Simulation summary

- zinc-blende AlP (space group F-43m), +3% uniaxial strain along [001], other dimensions held: PBE lowest optical-branch frequency at the BZ center (negative for an imaginary mode) 410.1 cm^-1, average high-frequency dielectric constant 8.222, mean long-wavelength refractive index 2.867, optical anisotropy Δn (ne − no) 0.028 [lab value: unstrained AlP (F-43m): electronic permittivity = 7.54; unstrained AlP (zincblende, F-43m): refractive index = 3 (at 500 nm)]